Calculated properties

Crystal & Case & Method & Remark & Mean effective coordination number of Si & Mean bond length of Si [Å] & Mean Bader charge of Si [e] & Mean change in the bond vectors far from the dopants [Å] \\
\hline
isolated slab with 6 metal-atom layers built from bulk P21/c Hf$_{0.5}$Zr$_{0.5}$O$_2$ in the (001) orientation & Hf and Zr in alternate planes, 2×1 cell, bare, doped with 1 Si for Hf per 53 Å² cell, dopants in the second cation layer at the face with the lower vacuum level before doping & r2SCAN+rVV10 & not checked against measurements & 4.0 & 1.672 & 3.20 & 0.06 \\
slab model of the antipolar orthorhombic Pbca HfO$_2$ (001) surface (free-standing, 6 cation layers) & indices based on a 10.0 × 5.2 × 5.0 Å cell, adsorbate-free, 1 Si on the Hf sublattice per 52 Å² cell, dopants at surface cation sites & r2SCAN+rVV10 & not checked against measurements & 4.9 & 1.728 & 3.21 & 0.01 \\